the CdHg$_{4}$ZnS$_{6}$(010) surface in Cm (slab thickness = 6.1 Å) was studied in r2SCAN+SOC (remark: doubtful: it includes the strain energy of another functional's geometry), where its specific surface energy equals 0.30 J/m^2. Within r2SCAN+rVV10, the PbSnSSe(11$\bar{2}$0) surface in R3m (slab thickness = 10.5 Å) (remark: doubtful: the cells may differ in a second way, such as a distortion that only some of them made, so their differences needn't come from the stated change) is found to have a specific surface energy of 0.48 J/m^2.